Crystal & System & Functional & Principal ¹⁷O hyperfine value (smallest in size) [MHz] & Principal ¹⁷O hyperfine value (middle in size) [MHz] & Principal ¹⁷O hyperfine value (largest in size) [MHz] & Core-polarization part of the isotropic ¹⁷O hyperfine coupling [MHz] \\
\hline
baddeleyite-type HfO$_{2}$ & interstitial fluorine atom complexed with niobium incorporated on the hafnium sublattice (F$_\text{i}$–Nb$_\text{Hf}$), charge -1, spin 1/2, about C1 symmetry, nucleus: O with 1 Nb at 2.02 Å and 2 Hf at 2.08 to 2.13 Å, 2.02 Å from the atom with the most spin & HSE06 & -3.57 & 5.77 & 7.95 & 0.23 \\